Calculated properties

According to r²SCAN+D4, NH4PBr4 [P-1] has a density ρ of 2.71 g cm⁻³. At the DFT (r2SCAN) level, orthorhombic Bi2O2S (bismuth oxysulfide) [#58] shows a density ρ of 8.87 g cm⁻³, an energy relative to the most stable decomposition products of -29 meV per atom and a cohesive energy per atom of 3.68 eV per atom.